With DFT-r2SCAN, we obtain for orthorhombic Y₂AuN [Cmcm, orthorhombic] a distance between the nearest yttrium and nitrogen atoms of 2.36 angstrom and a minimum Au–Au interatomic distance of 2.88 angstrom.